Relaxed structures from a DFT study of interstitial O near the interface of orthorhombic HfO2(100) on amorphous SiO2

They can include metastable forms and reference structures, such as a clean host or a free molecule. Learned potentials proposed many of the starting structures, and made any amorphous part.

A periodic cell (Hf50O175Si37, charge -1, net moment 1 μB), relaxed in r2SCAN:
262
Lattice="11.2608 0 0 0.0512 11.2991 0 0 0 25.829" pbc="T T T"
O 11.157 10.213 0.005
O 6.695 1.074 0.107
O 2.856 6.026 0.126
O 4.913 7.647 0.206
O 9.261 1.905 0.294
O 0.328 6.767 0.3
O 7.217 8.848 0.265
O 4.84 4.143 0.378
O 2.435 10.926 0.397
Hf 2.382 1.833 0.948
Hf 9.062 4.112 0.929
Hf 1.079 4.965 0.958
Hf 3.53 9.308 1.111
Hf 11.236 8.572 1.171
Hf 6.789 10.697 1.243
Hf 5.851 2.789 1.317
Hf 4.593 5.868 1.266
Hf 10.412 0.597 1.415
Hf 8.175 7.372 1.383
O 8.741 10.69 1.72
O 4.207 1.586 1.771
O 10.855 3.678 1.814
O 6.535 6.17 1.835
O 1.834 8.41 1.879
O 0.933 1.066 2.431
O 7.647 3.305 2.374
O 1.993 3.369 2.422
O 5.31 10.032 2.39
O 8.838 5.573 2.541
O 9.876 7.884 2.531
O 3.164 5.543 2.611
O 4.132 7.854 2.631
O 6.446 1.002 2.684
O 10.976 10.175 2.65
O 0.693 6.09 2.917
O 5.259 3.99 2.986
O 7.466 8.594 2.984
O 3.008 10.643 3.002
O 9.749 1.603 3.083
Hf 4.591 0.497 3.596
Hf 0.239 2.818 3.593
Hf 7.009 5.078 3.609
Hf 2.396 7.277 3.6
Hf 9.222 9.634 3.695
Hf 5.617 8.531 3.949
Hf 7.902 1.787 3.98
Hf 3.39 4.037 3.985
Hf 10.239 6.258 3.992
Hf 1.247 10.806 3.962
O 3.457 1.938 4.432
O 5.766 6.467 4.439
O 10.269 4.194 4.473
O 1.218 8.717 4.478
O 8.034 11.025 4.489
O 0.482 1.254 4.99
O 7.237 3.524 4.988
O 9.498 8.047 5.024
O 5.014 10.286 4.999
O 2.703 5.775 5.077
O 6.108 1.26 5.247
O 1.64 3.508 5.183
O 8.404 5.776 5.166
O 3.893 8.02 5.221
O 10.652 10.301 5.222
O 9.101 1.98 5.707
O 4.62 4.219 5.676
O 0.141 6.477 5.695
O 6.887 8.756 5.663
O 2.431 11.009 5.694
Hf 9.035 4.036 6.247
Hf 4.519 6.291 6.248
Hf 0.038 8.564 6.247
Hf 6.795 10.827 6.247
Hf 2.26 1.766 6.252
Hf 10.299 0.591 6.575
Hf 5.792 2.831 6.607
Hf 1.317 5.078 6.63
Hf 8.053 7.362 6.567
Hf 3.609 9.606 6.594
O 10.865 3.91 7.112
O 6.362 6.166 7.055
O 1.878 8.485 7.104
O 8.614 10.732 7.122
O 4.073 1.681 7.158
O 0.817 1.07 7.556
O 7.569 3.369 7.596
O 3.107 5.599 7.648
O 9.834 7.876 7.604
O 5.371 10.155 7.62
O 8.704 5.616 7.791
O 4.228 7.898 7.818
O 10.964 10.127 7.786
O 6.469 1.098 7.871
O 1.942 3.331 7.881
O 9.726 1.683 8.338
O 5.187 3.898 8.348
O 0.724 6.202 8.31
O 7.467 8.47 8.303
O 3.039 10.722 8.355
Hf 2.459 7.365 8.848
Hf 9.157 9.641 8.847
Hf 4.711 0.586 8.919
Hf 0.136 2.839 8.918
Hf 6.886 5.138 8.853
Hf 1.189 10.741 9.122
Hf 10.128 6.326 9.166
Hf 7.898 1.837 9.254
Hf 3.374 3.996 9.299
Hf 5.653 8.614 9.266
O 5.651 6.529 9.641
O 1.17 8.687 9.634
O 10.258 4.295 9.745
O 8.171 11.118 9.883
O 3.515 1.908 9.978
O 0.603 1.178 10.077
O 7.262 3.592 10.171
O 2.666 5.779 10.201
O 9.507 8.083 10.209
O 5.079 10.366 10.22
O 10.63 10.299 10.332
O 8.326 5.874 10.384
O 6.133 1.343 10.503
O 3.824 8.116 10.497
O 1.576 3.484 10.569
O 4.602 4.292 10.95
O 6.926 8.839 10.932
O 9.165 2.11 10.985
O 11.229 6.511 10.978
O 2.212 10.768 11.09
Hf 4.423 6.338 11.404
Hf 0.075 8.59 11.412
Hf 2.136 1.508 11.477
Hf 8.884 4.161 11.496
Hf 6.671 10.849 11.62
Hf 9.936 0.368 11.66
Hf 1.192 5.217 11.792
Hf 8.161 7.442 11.833
Hf 5.786 2.908 11.948
O 6.311 6.301 12.141
O 1.764 8.171 12.28
Hf 3.303 9.421 12.272
O 10.781 3.946 12.413
O 8.403 11.001 12.53
O 0.244 1.44 12.624
O 7.428 3.497 12.695
O 2.966 5.766 12.765
O 3.416 0.934 12.931
O 9.841 8.055 12.875
O 10.905 10.207 12.934
O 6.025 1.155 13.029
O 8.649 5.671 13.019
O 5.118 10.268 13.054
O 1.886 3.238 13.188
O 4.559 7.668 13.151
Si 0.26 2.875 13.351
O 4.514 3.37 13.491
O 7.237 8.216 13.496
Si 6.051 7.158 13.562
Si 4.746 0.439 13.735
O 0.77 5.796 13.726
Si 10.274 9.15 14.014
O 2.671 9.812 14.145
Si 3.16 3.484 14.306
Si 2.249 6.092 14.263
Si 7.944 5.29 14.462
O 6.45 6.01 14.658
O 11.053 2.831 14.845
O 7.946 3.693 14.778
O 0.287 8.633 14.844
O 2.885 4.859 15.103
O 2.509 7.392 15.173
Si 1.856 8.882 15.164
O 9.161 9.444 15.157
O 4.766 0.655 15.362
O 2.899 2.358 15.443
O 8.887 5.91 15.616
O 0.595 0.483 15.914
Si 11.15 1.908 16.155
Si 4.158 1.849 16.316
O 5.141 3.15 16.495
O 9.617 1.642 16.593
O 1.782 9.554 16.666
Si 9.279 9.141 16.757
Si 9.615 6.107 17.015
O 9.878 7.688 17.138
Si 0.681 10.658 17.097
O 10.926 5.172 17.194
O 0.675 2.771 17.269
O 10.416 10.138 17.341
O 7.596 3.175 17.35
O 7.795 9.313 17.454
Si 6.103 3.624 17.709
O 3.729 1.435 17.837
Si 8.783 2.229 17.837
O 6.161 5.203 18.127
Si 11.165 3.879 18.153
O 8.739 5.618 18.267
O 0.997 0.128 18.483
O 8.122 0.991 18.63
O 9.826 3.125 18.712
Si 7.087 9.002 18.902
O 5.601 2.804 19.015
Si 7.363 5.87 19.027
O 7.3 7.453 19.25
O 5.471 9.143 19.185
Si 4.29 1.906 19.302
O 0.812 4.288 19.398
O 1.347 6.903 19.668
Si 8.499 0.148 19.947
O 0.599 9.386 19.924
O 7.82 10.007 19.946
Si 0.417 10.979 19.903
O 10.077 0.001 20.043
O 4.739 0.595 20.116
O 3.324 2.717 20.351
Si 1.24 5.455 20.388
O 3.097 8.77 20.436
O 7.467 5.165 20.469
Si 1.558 8.264 20.524
Si 4.707 8.837 20.603
O 2.699 5.162 20.986
O 1.087 0.435 21.115
O 8.056 1.012 21.213
O 5.129 4.344 21.225
O 5.22 7.472 21.319
Si 3.608 3.923 21.433
O 0.201 5.554 21.63
Si 4.735 0.239 21.698
Si 6.609 4.667 21.731
O 5.1 9.965 21.703
O 0.998 8.007 22.033
O 7.3 3.334 22.303
O 3.326 0.505 22.383
Si 7.301 1.733 22.403
Si 1.745 0.681 22.548
O 5.806 1.137 22.505
Si 0.426 6.673 22.785
O 6.479 5.809 22.873
Si 5.451 7.063 22.874
O 3.406 3.674 23.028
O 1.41 2.154 23.133
O 4.056 6.743 23.603
O 10.325 6.777 23.64
O 1.282 10.888 23.64
O 6.154 8.266 23.722
O 8.133 1.402 23.755
O 1.594 6.277 23.806
Si 2.528 2.858 24.123
Si 2.8 6.993 24.631
O 3.319 1.738 24.954
O 2.626 8.514 25.145
Si 7.903 1.919 25.242
Si 10.129 6.43 25.23
Si 5.841 8.693 25.23
Si 1.149 11.06 25.225
O 1.872 3.581 25.476
O 10.628 4.784 25.482
O 7.403 3.419 25.577
O 5.171 10.116 25.617
O 0.574 1.228 25.733
O 8.582 5.882 25.77
O 9.625 7.976 25.82

A periodic cell (Hf50O175Si37, charge +1, net moment 1 μB), relaxed in HSE06:
262
Lattice="11.2608 0 0 0.0512 11.2991 0 0 0 25.829" pbc="T T T"
O 9.638 7.969 0.011
O 11.161 10.222 0.042
O 6.708 1.074 0.145
O 2.865 6.01 0.161
O 4.932 7.643 0.217
O 9.266 1.902 0.298
O 0.328 6.756 0.33
O 7.231 8.841 0.269
O 4.861 4.141 0.433
O 2.442 10.917 0.392
Hf 2.399 1.831 0.938
Hf 9.071 4.109 0.944
Hf 1.082 4.947 0.937
Hf 3.54 9.285 1.075
Hf 11.245 8.568 1.186
Hf 4.611 5.875 1.278
Hf 6.799 10.682 1.251
Hf 10.418 0.601 1.429
Hf 5.878 2.784 1.351
Hf 8.189 7.374 1.398
O 4.218 1.597 1.792
O 10.859 3.698 1.849
O 8.75 10.699 1.757
O 6.545 6.182 1.882
O 1.845 8.426 1.9
O 7.667 3.318 2.421
O 2.009 3.389 2.429
O 5.311 10.054 2.402
O 0.934 1.087 2.458
O 8.849 5.584 2.574
O 4.147 7.876 2.639
O 9.881 7.898 2.553
O 6.463 1.01 2.717
O 3.219 5.564 2.662
O 10.988 10.183 2.675
O 5.292 3.976 3.044
O 0.719 6.113 2.952
O 7.474 8.627 2.993
O 3.01 10.676 3.037
O 9.764 1.615 3.116
Hf 4.588 0.508 3.591
Hf 0.255 2.83 3.598
Hf 7.024 5.086 3.63
Hf 2.407 7.29 3.598
Hf 9.23 9.651 3.7
Hf 5.626 8.55 3.95
Hf 7.917 1.798 4.005
Hf 3.414 4.046 3.999
Hf 10.259 6.27 4.003
Hf 1.253 10.826 3.974
O 3.467 1.952 4.464
O 10.296 4.212 4.525
O 5.8 6.492 4.484
O 1.244 8.742 4.51
O 8.062 11.048 4.532
O 0.501 1.28 5.038
O 9.526 8.066 5.045
O 5.038 10.308 5.014
O 7.273 3.547 5.054
O 2.732 5.795 5.112
O 1.659 3.531 5.207
O 8.427 5.797 5.197
O 3.921 8.04 5.237
O 6.143 1.288 5.291
O 10.662 10.331 5.256
O 4.647 4.241 5.716
O 0.154 6.5 5.731
O 6.914 8.784 5.683
O 2.435 11.038 5.728
O 9.118 2.006 5.765
Hf 2.275 1.787 6.249
Hf 4.552 6.306 6.247
Hf 0.059 8.587 6.249
Hf 6.815 10.843 6.249
Hf 9.065 4.06 6.265
Hf 10.316 0.614 6.603
Hf 5.84 2.864 6.626
Hf 1.351 5.107 6.633
Hf 8.078 7.385 6.568
Hf 3.618 9.623 6.582
O 6.392 6.19 7.111
O 1.9 8.5 7.127
O 4.103 1.729 7.157
O 10.886 3.941 7.176
O 8.626 10.781 7.174
O 0.824 1.131 7.632
O 9.845 7.927 7.633
O 5.373 10.193 7.631
O 7.608 3.41 7.706
O 3.137 5.631 7.68
O 8.742 5.649 7.811
O 4.252 7.93 7.835
O 10.988 10.167 7.815
O 6.49 1.144 7.915
O 1.974 3.375 7.897
O 0.759 6.228 8.342
O 7.486 8.511 8.328
O 9.731 1.708 8.44
O 5.242 3.926 8.408
O 3.043 10.76 8.359
Hf 2.482 7.394 8.849
Hf 4.69 0.643 8.862
Hf 0.178 2.872 8.916
Hf 6.925 5.17 8.877
Hf 9.163 9.694 8.86
Hf 1.204 10.784 9.142
Hf 10.16 6.377 9.155
Hf 5.667 8.635 9.242
Hf 7.888 1.884 9.311
Hf 3.409 4.033 9.294
O 1.207 8.746 9.648
O 5.684 6.563 9.669
O 10.27 4.305 9.817
O 3.477 1.942 9.894
O 8.116 11.167 9.95
O 0.536 1.212 10.194
O 2.724 5.81 10.235
O 9.546 8.119 10.21
O 5.089 10.421 10.209
O 10.631 10.34 10.348
O 7.292 3.662 10.395
O 8.378 5.919 10.373
O 6.077 1.454 10.532
O 3.866 8.152 10.505
O 1.607 3.525 10.587
O 6.96 8.934 10.945
O 4.626 4.269 11.024
O 11.255 6.527 10.993
O 9.113 2.14 11.143
O 2.264 10.848 11.118
Hf 4.452 6.37 11.407
Hf 0.094 8.614 11.398
Hf 2.243 1.587 11.482
Hf 9.02 4.237 11.482
Hf 6.564 10.93 11.489
Hf 10.247 0.547 11.651
Hf 1.252 5.259 11.828
Hf 8.194 7.508 11.804
Hf 5.902 3.053 12.076
O 6.366 6.329 12.134
O 1.785 8.204 12.269
Hf 3.318 9.436 12.273
O 10.851 3.943 12.486
O 8.482 11.103 12.594
O 0.463 1.496 12.694
O 3.022 5.814 12.801
O 3.561 1.114 12.894
O 8.778 5.778 12.947
O 9.855 8.159 12.851
O 10.935 10.284 12.907
O 6.152 1.226 13.032
O 5.139 10.372 13.001
O 4.617 7.726 13.122
O 1.972 3.351 13.238
O 7.477 3.789 13.188
Si 0.378 2.923 13.446
O 8.839 0.701 13.454
Si 6.092 7.205 13.544
O 7.279 8.247 13.501
O 4.621 3.458 13.587
Si 4.832 0.532 13.724
O 0.827 5.822 13.759
Si 10.337 9.222 14.002
Si 7.819 5.137 14.119
O 2.717 9.864 14.131
Si 2.304 6.122 14.298
Si 3.236 3.542 14.371
O 6.485 5.992 14.585
O 0.35 8.682 14.794
O 11.068 2.728 14.886
O 9.199 9.577 15.092
O 2.949 4.912 15.161
O 2.582 7.444 15.15
Si 1.915 8.921 15.152
O 4.806 0.696 15.342
O 2.895 2.356 15.421
O 8.706 4.983 15.45
O 0.404 0.311 15.96
Si 11.06 1.781 16.198
Si 4.127 1.832 16.326
O 9.511 7.345 16.416
O 5.056 3.165 16.494
O 9.502 1.591 16.567
Si 9.207 8.93 16.603
Si 9.403 5.762 16.704
O 1.833 9.529 16.663
O 10.793 5.004 17.04
Si 0.6 10.468 17.126
O 0.579 2.628 17.325
O 7.483 3.091 17.265
O 7.785 9.141 17.395
O 10.453 9.664 17.351
Si 6.029 3.596 17.713
O 3.696 1.385 17.824
Si 8.672 2.179 17.819
Si 11.058 3.807 18.114
O 6.081 5.167 18.12
O 8.612 5.571 18.079
O 0.928 11.281 18.484
O 8.03 0.958 18.639
O 9.701 3.096 18.676
Si 7.067 8.908 18.864
O 5.553 2.756 19.002
Si 7.322 5.811 18.982
O 5.453 9.046 19.147
Si 4.25 1.854 19.299
O 0.672 4.312 19.339
O 7.307 7.379 19.27
O 1.274 6.881 19.67
Si 8.425 0.093 19.939
O 7.78 9.944 19.876
Si 0.337 10.919 19.944
O 10.052 11.254 20.01
O 4.705 0.549 20.105
O 0.534 9.34 20.054
O 3.289 2.669 20.335
O 7.456 5.066 20.4
Si 1.165 5.423 20.364
O 3.073 8.714 20.378
Si 1.543 8.214 20.549
Si 4.678 8.778 20.57
O 2.633 5.095 20.912
O 0.992 0.438 21.123
O 7.989 0.91 21.235
O 5.081 4.341 21.187
O 5.179 7.431 21.32
Si 3.567 3.894 21.395
Si 4.686 0.183 21.685
Si 6.577 4.619 21.676
O 0.183 5.509 21.651
O 5.057 9.913 21.666
O 1.071 7.925 22.076
O 3.266 0.447 22.346
O 7.228 3.271 22.253
Si 7.24 1.675 22.402
Si 1.694 0.655 22.541
O 5.751 1.069 22.513
O 6.482 5.771 22.813
Si 0.446 6.612 22.81
Si 5.451 7.021 22.863
O 3.367 3.649 22.991
O 1.384 2.124 23.144
O 4.075 6.695 23.631
O 10.348 6.757 23.665
O 6.161 8.218 23.721
O 1.246 10.874 23.654
O 8.084 1.403 23.762
O 1.602 6.21 23.849
Si 2.511 2.839 24.103
Si 2.813 6.95 24.641
O 3.313 1.737 24.95
Si 10.138 6.425 25.249
O 2.642 8.472 25.156
Si 5.863 8.675 25.22
Si 1.144 11.061 25.235
Si 7.901 1.916 25.251
O 1.871 3.567 25.469
O 10.628 4.776 25.503
O 7.41 3.412 25.619
O 5.193 10.095 25.618
O 0.583 1.225 25.762
O 8.596 5.881 25.805

A periodic cell (Hf50O175Si37), relaxed in HSE06:
262
Lattice="11.2608 0 0 0.0512 11.2991 0 0 0 25.829" pbc="T T T"
O 9.631 7.971 0.003
O 11.168 10.215 0.019
O 6.709 1.075 0.13
O 2.858 6.022 0.14
O 4.921 7.651 0.211
O 9.268 1.908 0.295
O 0.326 6.761 0.313
O 7.223 8.847 0.266
O 4.858 4.149 0.408
O 2.441 10.929 0.399
Hf 2.39 1.831 0.942
Hf 9.068 4.111 0.938
Hf 1.079 4.958 0.949
Hf 3.536 9.307 1.108
Hf 11.244 8.568 1.175
Hf 5.866 2.789 1.334
Hf 4.602 5.878 1.269
Hf 6.798 10.689 1.251
Hf 10.418 0.597 1.417
Hf 8.181 7.374 1.391
O 8.749 10.697 1.737
O 4.214 1.598 1.781
O 10.858 3.697 1.834
O 6.536 6.183 1.866
O 1.84 8.424 1.898
O 0.933 1.078 2.436
O 7.656 3.315 2.4
O 1.999 3.379 2.425
O 5.314 10.043 2.4
O 9.879 7.893 2.54
O 3.194 5.552 2.634
O 8.839 5.582 2.56
O 4.14 7.865 2.637
O 6.454 1.007 2.699
O 10.984 10.179 2.656
O 0.707 6.107 2.93
O 5.279 3.984 3.016
O 7.472 8.618 2.983
O 3.015 10.664 3.008
O 9.758 1.612 3.091
Hf 4.594 0.502 3.592
Hf 0.247 2.823 3.593
Hf 7.016 5.081 3.623
Hf 2.402 7.279 3.598
Hf 9.229 9.641 3.693
Hf 7.912 1.794 3.991
Hf 3.405 4.04 3.99
Hf 10.249 6.263 3.995
Hf 5.625 8.538 3.951
Hf 1.254 10.814 3.959
O 3.473 1.948 4.448
O 10.287 4.208 4.499
O 5.789 6.481 4.469
O 1.242 8.733 4.495
O 8.056 11.041 4.508
O 0.5 1.262 4.997
O 7.258 3.536 5.025
O 9.516 8.055 5.032
O 5.032 10.296 5.003
O 2.725 5.782 5.093
O 1.655 3.516 5.191
O 8.421 5.785 5.185
O 3.913 8.029 5.229
O 10.664 10.313 5.225
O 6.131 1.274 5.269
O 9.117 2.001 5.723
O 4.637 4.23 5.696
O 0.159 6.493 5.703
O 6.908 8.772 5.666
O 2.447 11.025 5.697
Hf 2.276 1.77 6.244
Hf 4.536 6.297 6.247
Hf 0.054 8.575 6.239
Hf 6.809 10.833 6.245
Hf 9.051 4.047 6.257
Hf 10.308 0.601 6.571
Hf 5.812 2.842 6.623
Hf 1.332 5.09 6.625
Hf 8.065 7.373 6.569
Hf 3.619 9.615 6.586
O 10.879 3.936 7.135
O 6.376 6.182 7.092
O 1.892 8.506 7.119
O 8.625 10.759 7.14
O 4.089 1.713 7.173
O 0.817 1.098 7.558
O 9.845 7.899 7.612
O 5.375 10.174 7.618
O 7.588 3.393 7.662
O 3.12 5.612 7.662
O 8.717 5.638 7.806
O 4.242 7.913 7.826
O 10.977 10.144 7.781
O 6.482 1.117 7.893
O 1.957 3.345 7.885
O 0.745 6.219 8.316
O 7.483 8.503 8.305
O 9.733 1.705 8.354
O 5.215 3.918 8.379
O 3.052 10.751 8.352
Hf 2.473 7.381 8.844
Hf 9.175 9.663 8.839
Hf 4.713 0.599 8.906
Hf 0.159 2.839 8.903
Hf 6.895 5.156 8.867
Hf 10.152 6.362 9.149
Hf 1.201 10.746 9.116
Hf 7.908 1.863 9.271
Hf 3.377 4.019 9.289
Hf 5.665 8.636 9.255
O 1.181 8.698 9.639
O 5.681 6.554 9.672
O 10.271 4.312 9.762
O 8.224 11.167 9.913
O 3.552 1.94 10.004
O 0.628 1.188 10.067
O 2.69 5.802 10.214
O 9.527 8.1 10.209
O 5.124 10.389 10.208
O 7.255 3.625 10.314
O 10.65 10.309 10.322
O 8.357 5.895 10.382
O 6.144 1.368 10.506
O 3.848 8.141 10.499
O 1.588 3.504 10.566
O 6.956 8.869 10.928
O 9.179 2.162 10.999
O 4.603 4.312 10.959
O 11.231 6.51 10.986
O 2.237 10.786 11.084
Hf 8.994 4.207 11.439
Hf 4.434 6.371 11.406
Hf 0.085 8.598 11.409
Hf 2.146 1.518 11.471
Hf 9.933 0.383 11.635
Hf 6.683 10.865 11.627
Hf 1.223 5.234 11.8
Hf 8.169 7.474 11.815
Hf 5.754 2.915 11.891
O 6.325 6.307 12.178
O 1.778 8.184 12.27
Hf 3.304 9.441 12.283
O 10.808 3.959 12.444
O 8.407 11.06 12.539
O 0.259 1.457 12.595
O 7.49 3.461 12.8
O 2.99 5.787 12.775
O 3.424 0.957 12.931
O 9.84 8.079 12.873
O 10.903 10.228 12.898
O 6.021 1.202 13.016
O 8.656 5.672 13.012
O 5.13 10.308 13.047
O 4.577 7.707 13.144
O 1.898 3.251 13.198
Si 0.283 2.867 13.362
O 4.526 3.386 13.464
O 7.252 8.259 13.478
Si 6.063 7.216 13.561
Si 4.754 0.473 13.733
O 0.796 5.797 13.731
Si 10.277 9.194 13.996
O 7.593 3.648 14.204
O 2.682 9.822 14.15
Si 3.181 3.495 14.303
Si 2.269 6.098 14.27
Si 7.883 5.29 14.397
O 6.483 6.104 14.696
O 11.032 2.765 14.838
O 0.291 8.675 14.817
O 2.92 4.869 15.101
O 9.156 9.527 15.116
O 2.513 7.403 15.166
Si 1.859 8.891 15.16
O 4.786 0.683 15.355
O 2.911 2.364 15.429
O 8.82 5.383 15.673
O 0.523 0.411 15.935
Si 11.11 1.85 16.162
Si 4.16 1.861 16.317
O 5.119 3.178 16.492
O 9.57 1.605 16.574
Si 9.228 9.084 16.686
O 1.787 9.53 16.67
O 9.704 7.547 16.807
Si 9.562 5.964 16.971
Si 0.643 10.581 17.113
O 10.927 5.137 17.202
O 0.634 2.718 17.269
O 7.563 3.141 17.269
O 7.775 9.264 17.434
O 10.418 9.957 17.354
Si 6.096 3.625 17.704
O 3.736 1.437 17.829
Si 8.74 2.207 17.814
O 6.188 5.195 18.126
Si 11.141 3.836 18.156
O 8.755 5.624 18.307
O 0.941 0.071 18.487
O 8.082 0.993 18.633
O 9.778 3.108 18.678
Si 7.059 8.98 18.889
O 5.604 2.803 19.003
Si 7.368 5.863 19.053
O 5.443 9.099 19.166
Si 4.295 1.904 19.296
O 7.299 7.444 19.264
O 0.761 4.238 19.418
O 1.274 6.86 19.664
Si 8.461 0.139 19.944
O 7.768 10.009 19.919
Si 0.373 10.94 19.918
O 0.568 9.352 19.953
O 10.084 11.259 20.022
O 4.747 0.597 20.106
O 3.324 2.714 20.33
Si 1.198 5.416 20.393
O 3.069 8.694 20.391
O 7.454 5.151 20.488
Si 1.527 8.215 20.517
Si 4.671 8.798 20.582
O 2.672 5.142 20.956
O 1.027 0.412 21.127
O 8.044 0.999 21.22
O 5.104 4.351 21.226
O 5.204 7.459 21.325
Si 3.587 3.917 21.417
Si 4.708 0.22 21.681
Si 6.583 4.655 21.742
O 0.193 5.511 21.66
O 5.026 9.941 21.674
O 0.995 7.964 22.032
O 3.295 0.519 22.342
O 7.247 3.308 22.306
Si 7.276 1.707 22.408
Si 1.717 0.67 22.543
O 5.796 1.077 22.507
Si 0.423 6.644 22.798
O 6.459 5.8 22.88
Si 5.442 7.061 22.878
O 3.368 3.659 23.006
O 1.379 2.136 23.138
O 4.053 6.749 23.619
O 1.288 10.877 23.649
O 10.325 6.762 23.654
O 6.149 8.265 23.722
O 8.114 1.402 23.762
O 1.592 6.275 23.828
Si 2.503 2.846 24.111
Si 2.799 6.99 24.644
O 3.303 1.737 24.946
Si 7.907 1.918 25.25
Si 10.131 6.427 25.242
O 2.626 8.506 25.168
Si 5.849 8.693 25.229
Si 1.155 11.06 25.229
O 1.865 3.574 25.472
O 10.626 4.783 25.496
O 7.41 3.414 25.601
O 5.183 10.112 25.63
O 0.579 1.223 25.743
O 8.589 5.881 25.793
